Calculated properties

crystal, symmetry, functional, number of 5d electrons per lanthanum atom in filled states, normalized first moment of the occupied La 5d projected density of states about EF [eV], number of 4f electrons per lanthanum atom in filled states, normalized first moment of the occupied La 4f projected density of states about EF [eV], number of 3p electrons per silicon atom in filled states, normalized first moment of the occupied Si 3p projected density of states about EF [eV]
La8SiSb5, I-4, r2SCAN+rVV10, 2.2, -2.05, 0.1, -1.67, 3.0, -1.58